Computed values

When Li2BaSiTe4 (I-42m) is calculated with DFT (PBEsol), the θD from the mean sound velocity is 184.8 K.
When Rb2HOCl(010) surface (P21/m) (d_slab = 8.8 Å) is calculated with HSE06 hybrid DFT, the film thickness t from the outermost nuclear positions is 8.702 angstrom and the shortest interatomic contact is 0.963 angstrom.
When Ba5BiSbO2 (Cm) is calculated with HSE06 hybrid DFT, the V/N is 34.6 Å³/atom.
When Cl at the Se position (ClSe) in LaPd4Se2 (P42/mnm) (sublattice concentration 1/8) is calculated with SCAN (remark: doubtful: it includes the strain energy of another functional's geometry), the energy of substitution is 0.53 eV.